Computed values

We ran r2SCAN meta-GGA on the triple Shockley stacking fault (3SSF) (9,3) on (0001) in silicon carbide (P63mc) (polytype 6H, Zhdanov numbers along the outward normal of the Si face, one fault per 60 Å) (remark: not checked against measurements) and found that its calculated decrease in band gap is 0.592 eV, its ΔEv relative to the perfect crystal is 0.044 eV and its CBM shift relative to the perfect crystal is -0.548 eV. When the shifted antiphase boundary on (110) in CdSe (F-43m) (after sliding sideways from the ideal structure, repeated every 30 Å) is calculated with r2SCAN meta-GGA (remark: not checked against measurements; a shift away from the gap comes only from the repetition), the calculated decrease in band gap is 0.039 eV, the ΔEv relative to the perfect crystal is 0.101 eV and the CBM shift relative to the perfect crystal is 0.062 eV. When the intrinsic SF on (111) in aluminum arsenide (F-43m) (compressed by 3% perpendicular to the plane, with the work term for that constant stress included, periodic images 45 Å apart) is calculated with r2SCAN meta-GGA (remark: not checked against measurements; a shift away from the gap comes only from the repetition), the calculated decrease in band gap is -0.033 eV, the ΔEv relative to the perfect crystal is -0.002 eV and the CBM shift relative to the perfect crystal is 0.031 eV. When the (111) CTB in gallium arsenide (F-43m) (rotation twin, in-plane biaxial strain of −2%, repeat distance 36 Å along the normal) is calculated with r2SCAN meta-GGA (remark: not checked against measurements; a shift away from the gap comes only from the repetition), the calculated decrease in band gap is 0.005 eV, the ΔEv relative to the perfect crystal is 0.011 eV and the CBM shift relative to the perfect crystal is 0.007 eV. We ran HSE06 on r2SCAN geometries on the I2 stacking fault on (0001) in InN (P63mc) (repeated every 52 Å) and found that its calculated decrease in band gap is 0.078 eV, its ΔEv relative to the perfect crystal is 0.046 eV, its CBM shift relative to the perfect crystal is -0.032 eV and its calculated energy gap Eg of the pristine crystal (no fault) is 0.679 eV. When the intrinsic stacking fault on (111) in ZnTe (F-43m) (under 3% compressive strain along the plane's normal, counting the work against that constant stress, repeated every 48 Å) is calculated with r2SCAN meta-GGA (remark: not checked against measurements; a shift away from the gap comes only from the repetition), the calculated decrease in band gap is 0.023 eV, the ΔEv relative to the perfect crystal is -0.010 eV and the CBM shift relative to the perfect crystal is -0.034 eV. When the (110) antiphase boundary in zinc selenide (F-43m) (after a lateral shift from the ideal structure, 2% in-plane biaxial compressive strain, fault spacing 30 Å) is calculated with TASK on r2SCAN geometries (remark: not checked against measurements), the calculated decrease in band gap is 1.711 eV, the ΔEv relative to the perfect crystal is 0.617 eV and the CBM shift relative to the perfect crystal is -1.094 eV. We ran HSE06 on r2SCAN geometries on the I2 stacking fault on (0001) in zinc oxide (P63mc) (periodic images 47 Å apart) (remark: may be wrong, to judge by measurements) and found that its calculated decrease in band gap is 0.064 eV, its ΔEv relative to the perfect crystal is 0.035 eV and its CBM shift relative to the perfect crystal is -0.028 eV.